First-principles data

compound & symmetry & case & functional & formation energy E$_{f}$ [eV] \\
\hline
Ti4C3O & Cmmm & neutral O vacancy, O-rich & r2SCAN & 5.2 \\